First-principles data

DFT-HSE06 run on CuAu-type GaCuTe2 finished: magnetization M = 0.00 μB/atom
the study of adsorption in BEEF-vdW (on RPBE's structures) run on PtTe2(0001) surface (P-3m1, #164) finished: σ_BEEF-vdW(ΔE_ads(O)) = 0.07 eV, σ(E_ads) of OOH from the BEEF-vdW ensemble = 0.36 eV, standard deviation of E_ads(O) − E_ads(OOH) over the BEEF-vdW ensemble = 0.30 eV
DFT-PBEsol run on SnGa8 (I4/mmm, #139) finished: formation enthalpy = 0.04 eV per atom
DFT-r2SCAN run on LaIr2Si2 (I4/mmm), (001) surface, another cut finished: specific surface energy = 1.45 J/m^2
r²SCAN+rVV10 run on VFeTe2 (Pmna, #53) finished: ρ = 6.34 g cm⁻³, ΔE vs. competing phases = 67 meV/atom, cohesive energy (E_coh) = 4.06 eV per atom, density of states at the Fermi energy = 0.12 per eV per atom
r²SCAN+rVV10 run on monoclinic WMgO4 finished: magnetization M = 0.00 μB/atom
DFT-r2SCAN run on KYSe2O8 (I-4, #82) finished: formation enthalpy = -1.65 eV per atom
r²SCAN+U run on CdCuF4 (I4/mcm, #140) finished: maximum on-site magnetic moment = 0.79 μB, μ_0M_s = 0.00 T, magnetic energy difference ΔE = E_other − EFM (lowest-energy other order) = -1 meV per magnetic atom